Compound, System, Functional, Remark, (+4/+2) defect level above the top of the valence band [eV]
GaN, Be–As complex (Be_{Ga}–As_{N}), DFT (r2SCAN), As_N–Be_Ga(+4) can rearrange into a lower defect; As_N–Be_Ga(+4) has rearranged away from the named sites; As_N–Be_Ga(+4) may not be converged; As_N–Be_Ga can rearrange into a lower defect, -0.38